Computed values

Q: What does harmonic transition-state theory on optB88-vdW//rev-vdW-DF2 give for HN(CH3)2(ads) → N(CH3)2(ads) + H(ads) on Si-terminated RhSi(011) (MnP type, axes b < a < c) (remark: the same calculation in rev-vdW-DF2 missed its lab check on barriers)?
A: The log₁₀ of the forward rate constant kf (s⁻¹) at 200 °C is 5.7, the log₁₀ of the forward rate constant kf (s⁻¹) at 300 °C is 7.0, the log₁₀ of the forward rate constant kf (s⁻¹) at 400 °C is 7.9, the log₁₀(k_−1/s⁻¹), reverse step, per site with θ = 1 for each reacting adsorbate, T = 300 °C is 6.1 and the log10 of the reactive sticking coefficient at 300 °C is 0.0.

Task: estimate the harmonic transition-state theory on rev-vdW-DF2 result for the reaction Mo(N(CH3)2)4* + H* → Mo(N(CH3)2)3* + HN(CH3)2* on Mo(110) (remark: this method missed its lab check on barriers).
Answer: log10(kf/s⁻¹) at 200 °C, per site at unit coverages -1.6, log10(kf/s⁻¹) at 300 °C, per site at unit coverages 1.0, log10(kf/s⁻¹) at 400 °C, per site at unit coverages 2.8 and log₁₀(k_−1/s⁻¹), reverse step, per site with θ = 1 for each reacting adsorbate, T = 300 °C -6.2